Computed values

hydroxylated monoclinic ZrO2(-111), with 4.5 bridging OH per nm², surface O atom (bonded to 3 Zr, and to Mg of the adsorbate; 0.8 Å below the adsorbate-free surface's top heavy atom) beside intact adsorbed MgCp2, coverage 0.75 per nm²
functional: PBEsol ΔSCF on r²SCAN+rVV10 geometries
remark: its lab check passed, but had no case like this; partly dissociated, with a bond stretched by over 18%; a bond of the surface opens
BE(O 1s) relative to E_vac of the surface prior to adsorption (single-line experimental calibration): 534.59 eV
ΔEB(O 1s) relative to the substrate line: -0.24 eV

half-monolayer (2×1) phase of O in triply coordinated sites on W(110), O atom (in CH2O; bonded to H and C; donating an H bond to O) of reacted HCOOH (split into CH2O (on W) and O (on W)), θ = 0.88 nm⁻²
functional: r²SCAN ΔSCF on r²SCAN+rVV10 geometries
remark: its lab check passed, but had no case like this; other products may be lower
O 1s BE (vs. EF, one-point calibration to experiment): 532.11 eV

bare a-Al2O3, surface O atom (bonded to 4 Al; 2.6 Å below the adsorbate-free surface's top heavy atom; one of 2 alike) beside reacted GaMe3 (split into C2H6Ga (on O) and CH3 (on Al)), θ = 0.90 nm⁻²
functional: HSE06 ΔSCF on r²SCAN+rVV10 geometries
remark: its lab check passed, but had no case like this; one small patch, and a learned potential made the glass; other products may be lower
BE(O 1s) relative to E_vac of the surface prior to adsorption (single-line experimental calibration): 537.08 eV
ΔEB(O 1s) relative to the substrate line: 0.25 eV

hydroxylated m-HfO2(-111) with terminal and bridging OH coverages of 2.3 and 2.3 nm⁻², O atom (in C5O5W; bonded to C; O-C 1.14 Å; one of 2 alike) of the adsorbed product of the step W(CO)6 → W(CO)5* + CO, θ = 0.76 nm⁻²
functional: r²SCAN ΔSCF on r²SCAN+rVV10 geometries
remark: its lab check passed, but had no case like this; the product may have lower forms
BE(O 1s) relative to E_vac of the surface prior to adsorption (single-line experimental calibration): 538.53 eV
ΔEB(O 1s) relative to the substrate line: 3.33 eV
O 1s CLS in the initial-state approximation, relative to the substrate peak: 2.73 eV
ΔBE_final(O 1s) vs. substrate peak: 0.60 eV

α-cristobalite SiO2(101) with 2.4 OSiMe3 and 2.4 OH per nm², O atom (in COS; bonded to C, and to Si of the surface; accepting an H bond from O) of reacted COS (turned into C2H3OS (with CH3 from the slab, on Si)), coverage 0.61 per nm²
functional: r²SCAN ΔSCF on r²SCAN+rVV10 geometries
remark: its lab check passed, but had no case like this; one of several forms of this termination; other products may be lower
BE(O 1s) relative to E_vac of the surface prior to adsorption (single-line experimental calibration): 537.85 eV
ΔEB(O 1s) relative to the substrate line: 0.59 eV
O 1s CLS in the initial-state approximation, relative to the substrate peak: 1.00 eV
ΔBE_final(O 1s) vs. substrate peak: -0.41 eV

pristine palladium (111) substrate, O atom (bonded to C, and to Pd of the surface) of intact adsorbed Mo(CO)6, θ = 0.95 nm⁻²
functional: PBEsol ΔSCF on r²SCAN+rVV10 geometries
remark: its lab check passed, but had no case like this; at best metastable, as a reacted form is lower
O 1s BE (vs. EF, one-point calibration to experiment): 530.86 eV

bare h-La2O3(0001), surface O atom (bonded to H and 3 La; donating an H bond to O; 0.4 Å above the adsorbate-free surface's top heavy atom) beside reacted HCOOH (split into CHO2 (on La) and H (on O)), θ = 0.83 nm⁻²
functional: PBEsol ΔSCF on r²SCAN+rVV10 geometries
remark: its lab check passed, but had no case like this; other products may be lower; a little less sure, as it converged slowly
BE(O 1s) relative to E_vac of the surface prior to adsorption (single-line experimental calibration): 535.82 eV

AlN(0001), with OH on three in four of the top Al atoms and H2O on the rest, surface O atom (bonded to 2 H and Al; donating an H bond to Cl, donating an H bond to O; level with the adsorbate-free surface's top heavy atom) beside intact adsorbed BCl3, coverage 1.00 per nm²
functional: HSE06 ΔSCF on r²SCAN+rVV10 geometries
remark: its lab check passed, but had no case like this; the slab has an unscreened polarization field; the surface is metastable, as it has a lower form; the slab's own field lowers the top's lines by roughly 0.55 eV against the substrate's; a bond of the surface opens
BE(O 1s) relative to E_vac of the surface prior to adsorption (single-line experimental calibration): 538.14 eV

amorphous Al2O3 film with TiN(001) top and bottom electrodes and 5.2 × 10¹⁴ cm⁻² of extra oxygen, added O atom (bonded to 1 Al at 1.70 Å and 1 Ti at 1.75 Å with an angle of 119°; 1.7 Å into the amorphous Al2O3 from the electrode's outer plane) at interstitial O (1.7 Å into the amorphous Al2O3 from the electrode's outer plane) in a stack
functional: PBEsol ΔSCF on r²SCAN geometries
remark: atoms' shifts narrowly missed their lab check; one small model of the interface; the stack has a lower, rebuilt form; includes a wider rearrangement of the stack; atoms move off their sites; the oxide's binding energies are probably too high
Fermi-level-referenced O 1s binding energy (calibrated with one measured line): 529.76 eV

β-Si3N4(0001) with 6.0 NH2 and 6.0 NH per nm², O atom (in C6H14O3V; bonded to V) of the adsorbed product of the step N-H* + VO(OiPr)3 → N-VO(OiPr)2* + iPrOH, coverage 0.67 per nm²
functional: PBEsol ΔSCF on r²SCAN+rVV10 geometries
remark: its lab check passed, but had no case like this; the product may have lower forms; less sure, as electrons probably drifted into a level that the hole pulls down
BE(O 1s) relative to E_vac of the surface prior to adsorption (single-line experimental calibration): 534.88 eV

TiO2(001) (anatase, hydroxylated, terminal OH at 4.7 nm⁻²), surface O atom (bonded to 2 Ti, and to Mo of the adsorbate; 0.9 Å below the adsorbate-free surface's top heavy atom) beside intact adsorbed MoF6, θ = 0.78 nm⁻²
functional: r²SCAN ΔSCF on r²SCAN+rVV10 geometries
remark: its lab check passed, but had no case like this; the real surface's full reconstruction is left out; at best metastable, as a reacted form is lower
BE(O 1s) relative to E_vac of the surface prior to adsorption (single-line experimental calibration): 536.98 eV
ΔEB(O 1s) relative to the substrate line: 1.33 eV
O 1s CLS in the initial-state approximation, relative to the substrate peak: 1.01 eV
ΔBE_final(O 1s) vs. substrate peak: 0.32 eV

hydroxylated (111) surface of MgO with a bridging OH coverage of 13.1 nm⁻², surface O atom (bonded to 3 Mg, and to Ti of the adsorbate; 0.1 Å above the adsorbate-free surface's top heavy atom) beside the adsorbed product of the step O-H* + TiCl4 → O-TiCl3* + HCl, θ = 1.09 nm⁻²
functional: PBEsol ΔSCF on r²SCAN+rVV10 geometries
remark: its lab check passed, but had no case like this; the product may have lower forms
BE(O 1s) relative to E_vac of the surface prior to adsorption (single-line experimental calibration): 533.00 eV
ΔEB(O 1s) relative to the substrate line: 0.64 eV

InGaZnO4 (amorphous, 6.9 surface OH per nm²), O atom (in C4H13HfN2O; bonded to H and Hf; accepting an H bond from O) of the adsorbed product of the step O-Hf(NMe2)3* + H2O → O-Hf(NMe2)2(OH)* + HNMe2 (earlier: Hf(NMe2)4 binds at O-H and loses NMe2 as HNMe2), θ = 0.86 nm⁻²
functional: HSE06 ΔSCF on r²SCAN+rVV10 geometries
remark: its lab check passed, but had no case like this; one small patch, and a learned potential made the glass; the surface is metastable, as it has a lower form; the product may have lower forms
BE(O 1s) relative to E_vac of the surface prior to adsorption (single-line experimental calibration): 536.14 eV
ΔEB(O 1s) relative to the substrate line: 1.60 eV

H–Si(110) (one Si–H bond per top-layer atom), O atom (in HO4Ru; bonded to Ru, and to 2 Si of the surface) of reacted RuO4 (split into HO3Ru (with H from the slab, on Si) and O (on Si)), θ = 0.80 nm⁻²
functional: r²SCAN ΔSCF on r²SCAN+rVV10 geometries
remark: its lab check passed, but had no case like this; other products may be lower
BE(O 1s) relative to E_vac of the surface prior to adsorption (single-line experimental calibration): 535.88 eV

(010)-oriented monoclinic HfO2 between (110)-oriented molybdenum electrodes with an additional 5.6 oxygen atoms per square nanometre, O atom (bonded to 3 Hf at 2.06 to 2.17 Å and 1 Mg at 2.28 Å; bonded to the added Mg; 4.4 Å into the monoclinic HfO2(010) from the electrode's outer plane) at Mg on Hf's site (3.2 Å into the monoclinic HfO2(010) from the electrode's outer plane) in a stack
functional: r²SCAN ΔSCF
remark: atoms' shifts narrowly missed their lab check; one small model of the interface; the oxide's binding energies are probably too high
Fermi-level-referenced O 1s binding energy (calibrated with one measured line): 530.71 eV

amorphous Al2O3 layer between (110)-oriented molybdenum electrodes with an additional 6.2 oxygen atoms per square nanometre, O atom (bonded to 1 B at 1.37 Å and 1 Al at 1.77 Å with an angle of 119°; bonded to the added B; 2.5 Å into the amorphous Al2O3 from the electrode's outer plane) at interstitial B (1.2 Å outside the electrode's outer plane) in a stack
functional: r²SCAN ΔSCF
remark: atoms' shifts narrowly missed their lab check; one small model of the interface; the stack has a lower, rebuilt form; includes a wider rearrangement of the stack; atoms move off their sites; the oxide's binding energies are probably too high
Fermi-level-referenced O 1s binding energy (calibrated with one measured line): 531.32 eV

clean (110)-oriented In0.5Ga0.5As surface, O atom (bonded to H and O) of intact adsorbed H2O2, θ = 0.69 nm⁻²
functional: PBEsol ΔSCF on r²SCAN+rVV10 geometries
remark: its lab check passed, but had no case like this; the alloy is an ordered stand-in; at best metastable, as a reacted form is lower; less sure, as electrons probably drifted into a level that the hole pulls down
BE(O 1s) relative to E_vac of the surface prior to adsorption (single-line experimental calibration): 537.51 eV

clean NiSi(010) (Pnma setting, b the shortest axis), O atom (bonded to C and Ti, and to Ni of the surface) of intact adsorbed Ti(OiPr)4, θ = 0.44 nm⁻²
functional: PBEsol ΔSCF on r²SCAN+rVV10 geometries
remark: its lab check passed, but had no case like this; the thin slab distorts; the surface is metastable, as it has a lower form; partly dissociated, with a bond stretched by over 18%
O 1s BE (vs. EF, one-point calibration to experiment): 531.55 eV

bare cubic TaN(100), distorted, O atom (bonded to 2 Ta of the surface) of adsorbed atomic O, coverage 0.65 per nm²
functional: PBEsol ΔSCF on r²SCAN+rVV10 geometries
remark: its lab check passed, but had no case like this; the thin slab distorts; the surface is metastable, as it has a lower form; a lower magnetic state wasn't used; the slab is probably too thin, so it may be 0.4 eV off; a bond of the surface opens
O 1s BE (vs. EF, one-point calibration to experiment): 530.55 eV

amorphous SiO2 layer between (110)-oriented molybdenum electrodes with an additional 1.8 oxygen atoms per square nanometre, O atom (bonded to 2 Si at 1.64 to 1.66 Å with an angle of 123°; 2.8 Å from the defect's centre; 3.2 Å into the amorphous SiO2 from the electrode's outer plane) at N on O's site (1.5 Å outside the electrode's outer plane) in a stack
functional: LAK ΔSCF on r²SCAN geometries
remark: atoms' shifts narrowly missed their lab check; one small model of the interface; the stack has a lower, rebuilt form; the oxide's binding energies are probably too high
Fermi-level-referenced O 1s binding energy (calibrated with one measured line): 531.92 eV

W(001)/o-Hf0.5Zr0.5O2/W(001) capacitor with an excess of 6.0 O/nm², O atom (bonded to 2 Zr at 2.13 to 2.23 Å and 2 Hf at 2.16 to 2.23 Å; 2.8 Å from the defect's centre; 4.1 Å into the orthorhombic Hf0.5Zr0.5O2 from the electrode's outer plane that the polarization points towards) at interstitial F (2.5 Å into the orthorhombic Hf0.5Zr0.5O2 from the electrode's outer plane that the polarization points towards) in a stack
functional: LAK ΔSCF on r²SCAN geometries
remark: atoms' shifts narrowly missed their lab check; one small model of the interface; the stack has a lower, rebuilt form; includes a wider rearrangement of the stack; the oxide's binding energies are probably too high
Fermi-level-referenced O 1s binding energy (calibrated with one measured line): 530.87 eV

bare rutile SnO2(110), surface O atom (bonded to H and 2 Sn; level with the adsorbate-free surface's top heavy atom) beside reacted hexafluoroacetylacetone (enol) (split into C5HF6O2 (on Sn) and H (on O)), coverage 0.78 per nm²
functional: PBEsol ΔSCF on r²SCAN+rVV10 geometries
remark: its lab check passed, but had no case like this; other products may be lower
BE(O 1s) relative to E_vac of the surface prior to adsorption (single-line experimental calibration): 538.45 eV
ΔEB(O 1s) relative to the substrate line: 1.62 eV

Si0.5Ge0.5(100), with OH on each dimer's Si and H on its Ge, on alternate sides of the row, surface O atom (bonded to Si, and to Ti of the adsorbate; level with the adsorbate-free surface's top heavy atom) beside the adsorbed product of the step O-H* + TiCl4 → O-TiCl3* + HCl, coverage 0.82 per nm²
functional: HSE06 ΔSCF on r²SCAN+rVV10 geometries
remark: its lab check passed, but had no case like this; one random arrangement of the alloy; the product may have lower forms; less sure, as electrons probably drifted into a level that the hole pulls down
BE(O 1s) relative to E_vac of the surface prior to adsorption (single-line experimental calibration): 536.09 eV

TiN(111) with a full NH adlayer extending the nitrogen sublattice, O atom (bonded to Ti of the surface; accepting an H bond from O) of reacted H2O2 (split into O (on Ti) and H2O (with no bond to the surface)), θ = 1.08 nm⁻²
functional: RPBE ΔSCF on r²SCAN+rVV10 geometries
remark: its lab check passed, but had no case like this; an idealized termination; other products may be lower
O 1s BE (vs. EF, one-point calibration to experiment): 529.32 eV

bare Al(111), O atom (in CH2O; bonded to C, and to 2 Al of the surface) of the adsorbed product of the step OMe* → H2C=O* + H* (earlier: OMe is adsorbed alone), coverage 0.91 per nm²
functional: r²SCAN ΔSCF on r²SCAN+rVV10 geometries
remark: its lab check passed, but had no case like this; the product may have lower forms
O 1s BE (vs. EF, one-point calibration to experiment): 531.89 eV

pristine ruthenium (0001) substrate, O atom (bonded to C and Si) of intact adsorbed Si(nPr)(OMe)3, θ = 0.63 nm⁻²
functional: r²SCAN ΔSCF on r²SCAN+rVV10 geometries
remark: its lab check passed, but had no case like this
O 1s BE (vs. EF, one-point calibration to experiment): 533.11 eV

Ir(111), with a quarter layer of O in fcc hollows (2×2), O atom (in Cl3MoO; bonded to Mo, and to Ir of the surface) of reacted MoOCl4 (split into Cl3MoO (on Ir and O) and Cl (on Ir)), coverage 0.98 per nm²
functional: PBEsol ΔSCF on r²SCAN+rVV10 geometries
remark: its lab check passed, but had no case like this; other products may be lower
O 1s BE (vs. EF, one-point calibration to experiment): 530.56 eV

Ge(100)-(2×1) with one OH and one H coadsorbed on each dimer in a non-alternating arrangement along the row, surface O atom (bonded to H, and to Si of the adsorbate; donating an H bond to O; 0.1 Å below the adsorbate-free surface's top heavy atom; one of 2 alike) beside reacted SiH2I2 (split into H3IO2Si (with H2O2 from the slab, with no bond to the surface), H (on Ge) and I (on Ge)), θ = 0.78 nm⁻²
functional: r²SCAN ΔSCF on r²SCAN+rVV10 geometries
remark: its lab check passed, but had no case like this; other products may be lower
BE(O 1s) relative to E_vac of the surface prior to adsorption (single-line experimental calibration): 536.62 eV

clean (111)-oriented Cu2O surface, surface O atom (bonded to Cu, and to C and Ga of the adsorbate; 0.8 Å above the adsorbate-free surface's top heavy atom) beside reacted GaEt3 (split into C4H10Ga (on O) and C2H5CuO (with CuO from the slab, with no bond to the surface)), θ = 0.81 nm⁻²
functional: PBEsol ΔSCF on r²SCAN+rVV10 geometries
remark: its lab check passed, but had no case like this; another termination may be more stable; the surface is metastable, as it has a lower form; includes a rearrangement of the slab; other products may be lower
BE(O 1s) relative to E_vac of the surface prior to adsorption (single-line experimental calibration): 536.23 eV
ΔEB(O 1s) relative to the substrate line: 0.23 eV

hydroxylated wurtzite ZnO(10-10), with 3.0 terminal OH, 3.0 bridging OH and 3.0 H2O per nm² of surface, surface O atom (bonded to H, and to Si of the adsorbate; accepting an H bond from O, donating an H bond to Cl; 0.9 Å above the adsorbate-free surface's top heavy atom) beside reacted SiMe3Cl (split into C3H10OSi (with OH from the slab, with no bond to the surface) and Cl (on Zn)), θ = 0.75 nm⁻²
functional: r²SCAN ΔSCF on r²SCAN+rVV10 geometries
remark: its lab check passed, but had no case like this; other products may be lower
BE(O 1s) relative to E_vac of the surface prior to adsorption (single-line experimental calibration): 536.87 eV
ΔEB(O 1s) relative to the substrate line: 1.91 eV
O 1s CLS in the initial-state approximation, relative to the substrate peak: 0.19 eV
ΔBE_final(O 1s) vs. substrate peak: 1.72 eV

amorphous Ta2O5 with 4.7 OH per nm², surface O atom (bonded to H and Ta, and to Al of the adsorbate; 2.2 Å below the adsorbate-free surface's top heavy atom) beside the adsorbed product of the step O-H* + AlEt3 → O-AlEt2* + C2H6, coverage 0.79 per nm²
functional: PBEsol ΔSCF on r²SCAN+rVV10 geometries
remark: its lab check passed, but had no case like this; one small patch, and a learned potential made the glass; the surface is metastable, as it has a lower form; the product may have lower forms
BE(O 1s) relative to E_vac of the surface prior to adsorption (single-line experimental calibration): 536.51 eV
ΔEB(O 1s) relative to the substrate line: 1.17 eV